When Ge2 Si2 Ti1 V1 (C2) (on the lattice of TiNbGe2Si2) is calculated with r2SCAN, the λ is 0.263 and the electronic MFP λ_e (T = 300 K) is 9.640 nm.
We ran MACE-MPA-0 (machine-learned potential) on CaNbNO2 (P4mm) and found that its Voigt–Reuss–Hill shear modulus is 45.87 GPa, its E_VRH is 119.6 GPa, its elastic modulus C11 is 206.0 GPa, its elastic modulus C12 is 59.21 GPa, its elastic modulus C13 is 83.36 GPa and its elastic modulus C33 is 100.1 GPa.
We ran rVV10 on O (P42/mnm) (at 4.5 GPa) (remark: without LO-TO splitting) and found that its top zone-centre optical mode is 1544 1/cm.
When Pt1 S4 Se2 Sn2 (C2/m) (+1% biaxial strain in the (100) plane) is calculated with GW (G0W0 from HSE06), the calculated minimum direct band gap is 2.115 eV.
When Be1 Hg3 S2 Te2 (Cmm2) is calculated with PET-OMat-S (machine-learned potential) (remark: doubtful: the cell and its end members may not have kept one structure), the energy relative to the composition-weighted average of BeHg3Te4 and BeHg3S4 in their P-43m forms is 21.49 meV atom⁻¹.
We ran optB88-vdW on HfRuSn (F-43m) (remark: without LO-TO splitting) and found that its top zone-centre optical mode is 152 1/cm.
When Pd1 Zr8 (I4/mmm) is calculated with PBEsol, the bulk modulus B_0 is 105 GPa.
We ran r2SCAN on TiNb (Fd-3m) and found that its bulk modulus B_0 is 142 GPa.